Calculated properties

3R-NbSe<sub>2</sub> (R3m), Se 3d core electrons, reference: 2H-NbSe2, in space group 194 by r²SCAN => binding energy from the Fermi level 53.29 eV, binding energy shift 0.19 eV, initial state part of the shift 0.12 eV, screening part of the shift 0.07 eV